| Crystal | Symmetry | Functional | Result |
|---|---|---|---|
| Sc6SnSi2 | Immm | r2SCAN | Sc 3d partial density of states at the Fermi level per eV per Sc atom 0.80; Sn 5s partial density of states at the Fermi level per eV per Sn atom 0.010; Sn 5p partial density of states at the Fermi level per eV per Sn atom 0.12; Si 3p partial density of states at the Fermi level per eV per Si atom 0.12 |
| Ti4Ir2Cu3 | P-3m1 | r2SCAN | Ti 3d partial density of states at the Fermi level per eV per Ti atom 0.60; Ir 5d partial density of states at the Fermi level per eV per Ir atom 0.15; Cu 3d partial density of states at the Fermi level per eV per Cu atom 0.075 |
| YNi2Ge2 | P4/nmm | r2SCAN | Y 4d partial density of states at the Fermi level per eV per Y atom 0.62; Ni 3d partial density of states at the Fermi level per eV per Ni atom 0.59; Ge 4s partial density of states at the Fermi level per eV per Ge atom 0.031; Ge 4p partial density of states at the Fermi level per eV per Ge atom 0.32 |
| Ba20Al5Ru7O44 | Pm | r2SCAN | Ba 5d partial density of states at the Fermi level per eV per Ba atom 0.010; Al 3p partial density of states at the Fermi level per eV per Al atom 0.007; Ru 4d partial density of states at the Fermi level per eV per Ru atom 0.60; O 2p partial density of states at the Fermi level per eV per O atom 0.048 |
| Nb4Ni2In5 | P2/m | r2SCAN | Nb 4d partial density of states at the Fermi level per eV per Nb atom 0.79; Ni 3d partial density of states at the Fermi level per eV per Ni atom 0.44; In 5s partial density of states at the Fermi level per eV per In atom 0.030; In 5p partial density of states at the Fermi level per eV per In atom 0.15 |
| LaMgPd5P2 | P4/mmm | r2SCAN | La 5d partial density of states at the Fermi level per eV per La atom 0.27; La 4f partial density of states at the Fermi level per eV per La atom 0.036; Pd 4d partial density of states at the Fermi level per eV per Pd atom 0.17; P 3p partial density of states at the Fermi level per eV per P atom 0.18 |
| Ba5BiP2 | I4/mcm | r²SCAN+rVV10 | Ba 5d partial density of states at the Fermi level per eV per Ba atom 0.081; Bi 6s partial density of states at the Fermi level per eV per Bi atom 0.001; Bi 6p partial density of states at the Fermi level per eV per Bi atom 0.022; P 3p partial density of states at the Fermi level per eV per P atom 0.050 |
| Mg3Cu7Zn2 | R-3m | r2SCAN | Cu 3d partial density of states at the Fermi level per eV per Cu atom 0.10; Zn 3d partial density of states at the Fermi level per eV per Zn atom 0.008 |